Simulation summary

[HSE06 on r2SCAN+rVV10 geometries] a stack of MoSe2, WSe2 and MoSe2 (bottom to top) in AbA BaB AbA stacking, sites lettered from the bottom, anions in capitals, strained to a common lattice (remark: not checked against measurements): valence band maximum relative to the vacuum above (at Γ) = -5.381 eV, share of the valence band maximum on layer 1 from the bottom = 17 %, share of the valence band maximum on layer 2 from the bottom = 66 %, share of the valence band maximum on layer 3 from the bottom = 17 %, conduction band minimum relative to the vacuum above (at K) = -3.810 eV, share of the conduction band minimum on layer 1 from the bottom = 50 %
[PBE0-D3(BJ)//ωB97X-D3(BJ)] gas-phase dissociative electron attachment e⁻ + InMeI → InMe⁻ + I (remark: not checked against measurements): thermochemical threshold energy at 0 K = 1.57 eV
[LAK on r2SCAN geometries] InGaZnO4 (amorphous, low density, 4.75 g/cm³), O atom (bonded to 1 In and 2 Ga; 3.09 Å from the defect) at an O vacancy holding one H (charge -1; as H on metal; the missing O was bonded to 2 In and 1 Ga; nearest metals Ga at 1.9 Å, In at 2.0 Å, In at 2.2 Å, Zn at 3.3 Å and Zn at 3.4 Å) (remark: such values missed their lab check; a learned potential made the glass; the structure isn't a minimum in HSE06; metals trap two of the electrons, and in HSE06 such forms are almost never as stable as charge +1): quadrupole coupling C_Q of ¹⁷O = 4.69 MHz
[harmonic transition-state theory on rev-vdW-DF2] reaction Mo((CH3)3CN)2(N(CH3)2)2* → Mo((CH3)3CN)2(N(CH3)2)* + N(CH3)2* on Mo(110) precovered with 4.6 O per nm², surface cell area 1.75 nm² (remark: this method missed its lab check on clean surfaces' barriers; may be too fast, as any rise to the separated fragments isn't counted): log10 of the forward rate constant in s⁻¹ (200 °C) = 7.1, log10 of the forward rate constant in s⁻¹ (300 °C) = 8.2, log10 of the forward rate constant in s⁻¹ (400 °C) = 8.9, log10 of the reaction probability per collision from the gas (300 °C, if the layer doesn't block it) = 0.0